Within DFT (r2SCAN), FeCo7Ni2 (P-1, #2) is found to have an a of 4.297 angstrom, a b-axis lattice constant of 4.311 angstrom and a unit-cell edge length c of 6.548 angstrom.
Co4Al13 (Pnnm, #58) was studied in DFT (r2SCAN), where its a equals 12.29 angstrom, its b-axis lattice constant equals 14.33 angstrom and its unit-cell edge length c equals 8.123 angstrom.
The (110) face of FePt5 (P4/mmm, #123) (7.7 Å film) was studied in hybrid DFT (HSE06), where its work function φ equals 5.30 eV.
A neutral Zr monovacancy (next to 12 Zr) in Zr7In (Fm-3m, #225) (32-atom cell) was studied in DFT (r2SCAN), where its mean outward relaxation of the nearest neighbours around the defect equals 0.028 angstrom and its maximum host-atom displacement equals 0.028 angstrom.
Within DFT (r2SCAN), a neutral Ge monovacancy (site 2 of 5) in Sn3Si3CGe5 (Cm, #8) (36-atom cell, from the pure elements) is found to have a defect formation energy of 3.30 eV.
Within HISS, the (010) face of Pt5NiGe3 (Amm2, #38) (5.8 Å film) is found to have a work function φ of 5.14 eV.
Within SevenNet-0 (machine-learned potential), TiCuAgF8 (P3m1) is found to have an E_form of -2.13 eV atom⁻¹.
Within HISS, the (10-11) surface of Mn3Ge (P63/mmc) (6.0 Å film) is found to have a net magnetic moment μ of 2.88 μB per atom.